Computed values

compound & space group & case & theory & remark & result \\
\hline
wurtzite AlN & P63mc & K on Al's site & DD-RSH-CAM & this charge state isn't settled & d_min(K–N), q = +2 2.33 Å; K off-site displacement, q = +2 0.02 Å; d_min(K–N), q = +1 2.32 Å; K off-site displacement, q = +1 0.08 Å; d_min(K–N), q = -1 2.29 Å; K off-site displacement, q = -1 0.19 Å \\
h-BN & P63/mmc & K on B's site & DD-RSH-CAM & this charge state isn't settled & d_min(K–N), q = -2 2.39 Å; K off-site displacement, q = -2 1.11 Å \\
InAl₇N₈ & No. 8 & potassium-on-aluminum substitution (K_Al), alloy with ordered site occupancy, 2a crystallographic site with 4 adjacent nitrogen atoms, 1.91 Å away on average & DD-RSH-CAM & this charge state isn't settled & d_min(K–N), q = +1 2.38 Å; K off-site displacement, q = +1 0.06 Å; d_min(K–N), q = -1 2.36 Å; K off-site displacement, q = -1 0.17 Å; d_min(K–N), q = -2 2.40 Å; K off-site displacement, q = -2 0.14 Å \\